H* on Cl-precovered, Si-terminated tetragonal WSi$_{2}$(112) (9.6 Cl/nm²), cell cross-section 1.24 nm^2
functional: rev-vdW-DF2
remark: the surface itself rearranges; the layer rearranges into a lower form than its reference; the search may have missed a lower arrangement of the layer; may include a further rebuilding of the surface
minimum bond length from adsorbed-species hydrogen to surface silicon: 1.56 angstrom

atomic H coadsorbed with a pre-existing Cl adlayer (9.5 atoms nm⁻²) on Si-terminated NiSi$_{2}$(111), cell cross-section 1.15 nm^2
functional: rev-vdW-DF2
remark: the surface itself rearranges
minimum bond length from adsorbed-species hydrogen to surface silicon: 1.60 angstrom
minimum bond length from adsorbed-species hydrogen to surface nickel: 1.67 angstrom